Q: What does r²SCAN give for an O vacancy near the interface of SiO2 on the polar faces of 4H-SiC (model 3) (1.9 Å into the amorphous SiO2 from interface 1, the Si face, (0001), of 4H-SiC against SiO2, total charge 0, reaction: Si-Si + H2 → Si-H + H-Si) (remark: one path at one site in one model; not checked against measurements)?
A: The reverse energy barrier is 2.59 eV.

Task: estimate the HSE06-D3(BJ)//r2SCAN+rVV10 result for the reaction Si2H6(g) → SiH3* + SiH3* (dissociative adsorption) at the two atoms of one dimer (bare As and bare As) on clean c(4×4)β-reconstructed AlAs(001) surface (centre dimer within its dimer block, A = 1.28 nm²) (remark: r2SCAN+rVV10 missed its lab check on barriers; other bonds change too).
Answer: activation energy of the backward reaction 0.96 eV